First-principles data

We ran r²SCAN on CdAl2SeS3 (P1) (at 600 K) and found that its lattice thermal conductivity (κl) along [100] is 2.9 W/(m K), its lattice contribution to the b-axis thermal conductivity is 2.8 W/(m K) and its lattice thermal conductivity along the c axis is 3.1 W/(m K).
We ran r2SCAN+rVV10 on Sr2CuO2Br2 (I4/mmm) (at 300 K) and found that its κL is 4.0 W/(m K), its lattice thermal conductivity without isotope scattering is 4.1 W/(m K), its lattice thermal conductivity κL for 100 nm grains is 3.2 W/(m K), its lattice thermal diffusivity is 2.1 mm²/s, its isochoric volumetric heat capacity is 1.94 MJ/(m³ K) and its anharmonic phonon linewidth as a percentage of phonon frequency (weighted by heat capacity) is 2.5.
We ran r2SCAN+rVV10 on monoclinic Sr2AlGeP (P2_1/m) (600 K) and found that its κL is 1.3 W/(m K), its lattice thermal conductivity without isotope scattering is 1.3 W/(m K), its lattice thermal conductivity κL for 100 nm grains is 1.1 W/(m K), its lattice thermal diffusivity is 0.91 mm²/s, its isochoric volumetric heat capacity is 1.43 MJ/(m³ K) and its anharmonic phonon linewidth as a percentage of phonon frequency (weighted by heat capacity) is 3.4.
When rhombohedral NaTmS2 (R-3m) (600 K) is calculated with r²SCAN, the κL is 2.1 W/(m K), the lattice thermal conductivity without isotope scattering is 2.1 W/(m K), the lattice thermal conductivity κL for 100 nm grains is 1.7 W/(m K), the lattice thermal diffusivity is 1.1 mm²/s, the isochoric volumetric heat capacity is 1.86 MJ/(m³ K) and the anharmonic phonon linewidth as a percentage of phonon frequency (weighted by heat capacity) is 4.7.